Computed values

DFT (r2SCAN) predicts that an AlPt/a-HfO2 gate stack (remark: a learned potential made the glass) has a work function Φ of the detached electrode of 4.385 eV and a work of adhesion Wad for rigid separation of 2.060 J m⁻².
DFT (r2SCAN) predicts that Ta3Sn on amorphous Al2O3 (remark: a learned potential made the glass) has a work function Φ of the detached electrode of 4.370 eV and a work of adhesion Wad for rigid separation of 0.866 J m⁻².